Computed values

When Zn2PN3 in Cmc21 is calculated with LDA, the formation energy per atom is -0.93 eV per atom.
We ran r²SCAN+SOC on Rh9 Ti1 Zr2 in P-3m1, no. 164 and found that its formation energy per atom is -0.71 eV per atom.
We ran r²SCAN+SOC on Ag1 Ca6 Cu3 Mg2 in I4mm, no. 107 and found that its formation energy per atom is -0.06 eV per atom.
When Co1 Si1 Ti1 in P-62m, no. 189 is calculated with MACE-MPA-0 (machine-learned potential), the formation energy per atom is -0.80 eV per atom.